First-principles data

gaseous SiClBr3, name: tribromochlorosilane; ωB97M-V without VV10//ωB97X-D3(BJ); dipole moment: 0.13 D; mean static electronic polarizability: 14.9 Å³